Simulation summary

Task: estimate the r2SCAN result for the (010) Cu₂HgSiSeS₃ surface (Cm, monoclinic).
Answer: surface formation energy 0.49 J m⁻²

Task: estimate the r2SCAN result for the (001) Li₂Ga₂TiGeO₈ surface (P222₁, orthorhombic) (remark: may be polar).
Answer: surface formation energy 1.36 J m⁻²

Q: What does r2SCAN give for Mg₈ZnN₆ (P6₃/mcm, hexagonal)?
A: The ρ_calc is 3.07 g/cm³, the energy relative to competing phases is 51 meV per atom and the cohesive energy per atom is 3.71 eV per atom.

Q: What does r2SCAN give for Hf₃Rh₂Pb₂ (I4/mmm, tetragonal) (remark: the magnetic order is undecided)?
A: The net spin moment is 0.04 μ_B/atom.